Computed values

HfS2Cl2 in C2/m by r2SCAN+D4 => density 4.45 g/cm³, energy above competing phases 16 meV/atom
MnAl2O4 spinel in Fd-3m by r2SCAN+rVV10 => largest atomic moment 3.93 μB, magnetisation 0.00 T, lead of parallel spins over the best other order -42 meV per magnetic atom [measured: ordered moment = 3.58 μB (spinel, for Mn, 4.2 K, tetrahedral site, inversion 0.042, not corrected for inversion, neutron diffraction)]
Li2PbHfF8 in I-4 by PBE0 => electronic permittivity 2.43, lowest optical vibration at Γ 67 cm⁻¹, highest vibration at Γ, with the longitudinal shift 549 cm⁻¹
promethium mercury sulfide (Pm4HgS2) in Cmcm, (131) slab by r2SCAN+rVV10 => surface energy 1.10 J/m2
As1 Ge1 Y2 in R-3m by r2SCAN+rVV10 => formation energy -1.30 eV/atom
yttrium aluminum oxide (Y3AlO) in Pm-3m by r2SCAN+U => density 4.89 g/cm³, energy above competing phases 12 meV/atom, states at Fermi level 0.57 per eV per atom
Mg-In compound Mg5In2 in Ibam by DFT (r2SCAN) => volume 22.9 Å³/atom
B1 C1 Ti2 in Cmcm by DFT (r2SCAN) => formation energy -0.93 eV/atom